Computed values

Calculations on AsNaSe<sub>2</sub> [#160] with HSE yield a lattice constant a of 3.877 Å, a lattice constant c of 21.34 Å, a density of 4.589 g/cm³ and a mean distance to the nearest neighbour of 2.777 Å.

Calculations on O<sub>4</sub>RhSb [#65] with GGA-PBEsol yield a lattice constant a of 6.430 Å, a lattice constant b of 6.540 Å, a lattice constant c of 3.181 Å, a density of 7.166 g/cm³ and a mean distance to the nearest neighbour of 1.994 Å.

Calculations on ordered Zr<sub>0.5</sub>Ti<sub>0.5</sub>S<sub>2</sub> [#164] with r2SCAN+D3(BJ) yield a lattice constant a of 3.548 Å, a lattice constant c of 11.50 Å, a density of 3.542 g/cm³, a mean distance to the nearest neighbour of 2.494 Å, a shortest distance from Ti to its first shell of neighbours of 2.451 Å and a longest distance from Ti to its first shell of neighbours of 2.451 Å.

With r2SCAN+rVV10, we obtain for MoS<sub>8</sub>TiW<sub>2</sub> [#156] a lattice constant a of 3.206 Å, a lattice constant c of 24.75 Å, a density of 5.790 g/cm³ and a mean distance to the nearest neighbour of 2.410 Å.

Calculations on ordered Ga<sub>0.5</sub>Al<sub>0.5</sub>P [#166] with GGA-PBEsol yield a lattice constant a of 3.837 Å, a lattice constant c of 38.70 Å, a density of 3.203 g/cm³, a mean distance to the nearest neighbour of 2.294 Å, a shortest distance from Al to its first shell of neighbours of 2.380 Å and a longest distance from Al to its first shell of neighbours of 2.593 Å.

Calculations on Sr4Au4As3P [Imm2] (-1% biaxial strain in the (001) plane) with HSE yield a lattice constant a of 6.099 Å, a lattice constant b of 12.90 Å, a lattice constant c of 7.879 Å, a density of 7.467 g/cm³, a mean distance to the nearest neighbour of 2.682 Å and a shortest distance from As to its first shell of neighbours of 2.495 Å.

With HSE06+D3, we obtain for Se<sub>2</sub>Te [#5] (+1.6% uniaxial strain along [010]) a lattice constant a of 7.963 Å, a lattice constant b of 4.447 Å, a lattice constant c of 5.198 Å, a density of 5.152 g/cm³, a mean distance to the nearest neighbour of 2.440 Å and a shortest distance from Se to its first shell of neighbours of 2.381 Å.

With r²SCAN, we obtain for MoNZr [#129] (+1% uniaxial strain along [110]) a lattice constant a of 3.230 Å, a lattice constant c of 7.783 Å, a density of 8.228 g/cm³, a mean distance to the nearest neighbour of 2.214 Å, a shortest distance from Mo to its first shell of neighbours of 2.187 Å and a longest distance from Mo to its first shell of neighbours of 2.187 Å.